Task: estimate the ωB97M-V//r2SCAN+rVV10 result for the reaction O-H* + Zr(NEtMe)4 → O-Zr(NEtMe)3* + HNEtMe (first ligand exchange) on monoclinic ZrO2(-111) with a bridging hydroxyl coverage of 4.5 OH/nm² (in-plane supercell area 1.33 nm²) (remark: not checked against measurements).
Answer: ΔE_ads before reaction (negative if bound) -2.67 eV, energy change on going from the separated reactants to the separated products -2.57 eV, energy of reaction from isolated reactants to isolated products, at the best site identified -3.38 eV, E(adsorbed products) − E(separated reactants), before desorption -3.29 eV and E_des (product) 0.72 eV

Task: estimate the rev-vdW-DF2//r2SCAN+rVV10 result for the etch step (*O)Si(CH3)3 + SF4(g) → (*O)SiF(CH3)2 + CH3(SF3)(g) (SF4 replacing CH3) on trimethylsilyl-passivated SiO2 (101) surface (α-cristobalite model) with 2.4 ≡Si-O-SiMe3 and 2.4 OH per nm² (1.63 nm² slab cell) (remark: not checked against measurements).
Answer: adsorption energy of the reactant in the initial state, negative when bound -0.24 eV, energy change of reaction, separated reactants to products after desorption -1.90 eV, energy of reaction at the most favorable site found, from isolated reactants to desorbed products -2.18 eV and energy of the adsorbed products relative to the separated reactants, before desorption -2.41 eV

Q: What does rev-vdW-DF2//r2SCAN+rVV10 give for the etch step (*Si)2(*SiH)CH + HCl(g) → (*Si)2CH2 + *SiHCl (HCl breaking the C-Si dimer bond; C in place of the reacting Si atom) on Si(100)-2×1 with the dangling bond of every dimer atom saturated by one H (A_cell = 1.18 nm²) (remark: not checked against measurements)?
A: The energy of adsorption before reaction (negative = favourable) is -0.25 eV and the relative energy of the product (separated reactants = 0) is -1.73 eV.

Q: What does RPBE//r2SCAN+rVV10 give for the reaction O-H* + HfCl4 → O-HfCl3* + HCl (first ligand exchange) on hydroxylated rutile-SnO2(110) carrying 4.7 terminal OH nm⁻² and 4.7 bridging OH nm⁻² (in-plane supercell area 1.29 nm²) (remark: not checked against measurements; a more strongly bound state lies off this path; sensitive to the slab's thickness)?
A: The ΔE_ads before reaction (negative if bound) is -0.13 eV.

Task: estimate the RPBE//r2SCAN+rVV10 result for the reaction SiCl2(g) → SiCl2* (addition to dangling bonds; the Si atom bridges the two sites) at an atom of a step's edge and a top atom bonded to it (bare Si and bare C) on otherwise hydrogen-terminated 4H-SiC(000-1) surface with steps one bilayer high (in-plane supercell area 2.62 nm²) (remark: not checked against measurements; one of the step's bonds has already formed).
Answer: ΔE_ads before reaction (negative if bound) -1.01 eV

Q: What does rev-vdW-DF2//r2SCAN+rVV10 give for the reaction HfCl4 → HfCl3* + Cl* (dissociative adsorption) on clean (10-10) surface of AlN (in-plane supercell area 0.93 nm²) (remark: not checked against measurements)?
A: The ΔE_ads before reaction (negative if bound) is -4.69 eV.

Task: estimate the rev-vdW-DF2//r2SCAN+rVV10 result for the reaction SiHCl3(g) → SiHCl2* + Cl* (dissociative adsorption) at two bonded surface atoms (bare Ge and bare Ge) on H/Si(110) surface, H-covered everywhere but the reaction site (in-plane supercell area 1.25 nm²) (remark: not checked against measurements).
Answer: ΔE_ads before reaction (negative if bound) -0.35 eV and product energy referenced to the separated reactants -1.38 eV

Task: estimate the rev-vdW-DF2//r2SCAN+rVV10 result for the reaction Ge-H* + AlMe2(OiPr) → Ge-AlMe(OiPr)* + CH4 (ligand exchange on a hydrogen-ended surface) on Ge(100)-(2×1), with one H on each dimer atom (1.28 nm² cell) (remark: not checked against measurements).
Answer: ΔE_ads before reaction (negative if bound) -0.54 eV, energy change on going from the separated reactants to the separated products -1.03 eV, E(adsorbed products) − E(separated reactants), before desorption -1.20 eV and E_des (product) 0.16 eV

Task: estimate the RPBE//r2SCAN+rVV10 result for the reaction aniline → NHPh* + H* (dissociative adsorption) on Cu(111) clean surface (in-plane supercell area 0.88 nm²) (remark: not checked against measurements).
Answer: ΔE_ads before reaction (negative if bound) 0.53 eV, product energy referenced to the separated reactants 1.63 eV and energy of the product at the best site found, relative to the separated reactants 1.31 eV

Q: What does ωB97M-V//r2SCAN+rVV10 give for the reaction O-H* + Zr(NMe2)4 → O-Zr(NMe2)3* + HNMe2 (first ligand exchange) on hydroxylated α-Al2O3(0001) with 15.3 bridging OH/nm² (in-plane supercell area 1.37 nm²) (remark: not checked against measurements)?
A: The ΔE_ads before reaction (negative if bound) is -1.40 eV, the energy change on going from the separated reactants to the separated products is -2.27 eV and the E(adsorbed products) − E(separated reactants), before desorption is -2.21 eV.

Task: estimate the rev-vdW-DF2//r2SCAN+rVV10 result for the reaction AsH3(g) + H* → AsH2* + H2(g) (exchange with a surface group; the molecule's H atom bonds to the surface group's H atom, and the rest of the molecule stays on the surface) at a surface P atom on H-terminated GaP(001)-(2×2) (each dimer carrying one hydrogen atom, supercell area 1.18 nm²) (remark: not checked against measurements).
Answer: ΔE_ads before reaction (negative if bound) -0.25 eV, energy change on going from the separated reactants to the separated products 0.30 eV, E(adsorbed products) − E(separated reactants), before desorption 0.25 eV and E_des (product) 0.05 eV

Task: estimate the r2SCAN+rVV10 result for the reaction Hf(NEtMe)4 → Hf(NEtMe)3* + NEtMe* (dissociative adsorption) on bare monoclinic HfO2(-111) (in-plane supercell area 1.31 nm²) (remark: not checked against measurements; a more strongly bound state lies off this path).
Answer: ΔE_ads before reaction (negative if bound) -3.61 eV